DFT results

crystal & symmetry & system & theory & remark & result \\
\hline
Nb3Au & P4/mmm & (110) surface, 11.9 Å film & r2SCAN & - & mean nearest-neighbor separation 2.759 Å; extent of the slab's atomic coordinates along the surface normal 9.497 Å; smallest interatomic separation 2.692 Å \\
CsRb2Ag3P2 & R-3m & - & r2SCAN & - & bulk modulus B 25 GPa \\
In2BiSe4 & Imma & - & WC & - & DOS within ~0.4 eV of EF 0.251 states/eV per atom \\
RbLi2F3(100) surface & I4/mmm & film thickness 9.6 Å & HISS & - & electron affinity χ 0.69 eV \\
Sn3PbSSeTe2 & I4mm & - & PET-OMat-S (machine-learned potential) & - & formation energy per atom -0.36 eV/atom \\
Au4Si(110) surface & I-42m & film thickness 12.0 Å & HSE06 & doubtful: it includes the strain energy of another functional's geometry & surface formation energy 0.88 J m⁻² \\
ordered W0.5Mo0.5S1.5Se0.5 & - & 2D sheet & LDA & doubtful & electron affinity χ 4.14 eV \\
GdTaO4(010) surface & P2/c & film thickness 5.5 Å & HISS & doubtful: the k-points may have missed a band edge, or a crossing of bands & electron affinity χ 2.32 eV \\
CdZn2Se2Te(11-20) surface & P3m1 & film thickness 6.3 Å & PET-OMAD-S+D3(BJ) (machine-learned potential) & - & surface formation energy 0.59 J m⁻² \\
ordered Mg0.5Cd0.5S0.75Te0.25 & R3m & Bi dopant on a Te site, 1 out of 4 & r2SCAN & - & ΔE_sub 2.56 eV \\
Hf4TaN4(100) surface & I4/m & film thickness 14.0 Å & MACE-MPA-0 (machine-learned potential) & - & surface formation energy 1.90 J m⁻² \\
PuCo2Si2 & Fmmm & - & r2SCAN & - & DOS within ~0.4 eV of EF 0.753 states/eV per atom; largest atomic spin magnetic moment 4.858 Bohr magnetons \\
YTi2Al4 & I4/mmm & - & LDA & - & DOS within ~0.4 eV of EF 0.955 states/eV per atom \\
PbSn3TeSe3 & Amm2 & - & HSE06 & doubtful: it includes the strain energy of another functional's geometry & energy of mixing ΔE_mix (reference states: PbSn3Te4 and PbSn3Se4, both in space group Cmmm) 9.754 meV/atom \\
GeSc2Te4(100) surface & I-4m2 & film thickness 14.6 Å & PBEsol & - & surface formation energy 0.34 J m⁻² \\
BiSeBr & P3m1 & 2D sheet, 4-layer stack & PET-MAD-S 1.6+D3(BJ) (machine-learned potential) & - & cleaving energy 0.29 J m⁻² \\